Simulation summary

Task: estimate the r²SCAN result for the gallium scandium oxide Ga3ScO6 (R3, No. 146) (in the Ga3AlO6 lattice).
Answer: theoretical band gap 4.51 eV

Q: What does GGA-PBE give for ZnGeSb2 (R3m, No. 160)?
A: The theoretical band gap is 0.00 eV.